With DFT-HSE06, we obtain for CaCu₂Al [R3̄m, #166] a Debye temperature from elastic constants of 344.9 K.
Calculations on InYTe2 [P4/mmm] with SevenNet-0 (machine-learned potential) yield a Debye temperature from elastic constants of 164.4 K.
Calculations on MoPd₃ [R3̄m, #166] with DFT-r2SCAN yield a Debye temperature from elastic constants of 299.9 K.
Calculations on RaMnTeO₆ [P312, #149] with SCAN yield a Debye temperature from elastic constants of 343.5 K.
With MACE-MPA-0 (machine-learned potential), we obtain for AgAuIn₄ [Ama2, #40] a Debye temperature from elastic constants of 106.0 K.
Calculations on Ta₂CrCu [P4/mmm, #123] with DFT-PBEsol yield a Debye temperature from elastic constants of 252.0 K.
Calculations on CaPb2 [R-3m] with DFT-r2SCAN yield a Debye temperature from elastic constants of 172.5 K.
With DFT-PBEsol, we obtain for PtAu₃Pd₃Al [C2/c, #15] a Debye temperature from elastic constants of 245.6 K.